Ti₂PSn (P6₃/mmc, no. 194) by PET-OMat-S (machine-learned potential) => lowest optical phonon at the zone centre (negative if imaginary) 74.13 cm⁻¹
Sb3GaPAs3 (Pmm2), on the lattice of In3GaPAs3 by PBEsol => density of states within about 0.2 eV of the Fermi level 0.376 states/eV per atom
AgScSe₂ (P4/mmm, no. 123) by PBE => lattice constant a 3.952 Å, lattice constant c 5.506 Å, density 6.000 g/cm³, mean distance to the nearest neighbour 2.753 Å, shortest distance from Ag to another atom 2.753 Å [measured: AgScSe2 (orthorhombic, AgErSe2 type, P212121): density = 5.33 g/cm³ (X-ray density)]
MgAg4Sn (F-43m) by r2SCAN => calculated band gap 0.0 eV